Calculations on the gas-phase reaction SiCl(CH3)3 + CH3SH → SiCl(CH3)2(SCH3) + CH4 with ωB97X-D3(BJ) yield an interatomic distance R(Si-S) of the newly created bond in the first product of 2.11 Å, a Si–S Mayer bond order in the first product (new bond) of 1.17, a q_Hirshfeld(Si) in product 1 of 0.34 e, a length of the new hydrogen–carbon bond in the second reaction product of 1.10 Å and a MBO of the newly formed H–C bond in product 2 of 1.00.